a-HfO2–MgO–Nb2O5 (51.3 mol% HfO2, 46.2 mol% MgO, 2.6 mol% Nb2O5) by r2SCAN (remark: a learned potential made the glass) -> static dielectric constant 17.1
amorphous Al67Si27Zr6 oxide by r2SCAN (remark: a learned potential made the glass) -> static dielectric constant 7.26